tetragonal K$_{2}$SCl$_{4}$IBr in I4, tetragonal by DFT-r2SCAN => lowest optical phonon at the zone centre (negative if imaginary) 25.29 cm⁻¹, mean electronic relative permittivity 4.005, long-wavelength refractive index (mean over directions) 2.001, birefringence (extraordinary less ordinary index) 0.263
tetragonal In$_{2}$AuTi in P4/mmm, tetragonal, uniaxially strained by -3.6% along [001] by DFT-PBEsol => lowest optical phonon at the zone centre (negative if imaginary) 58.16 cm⁻¹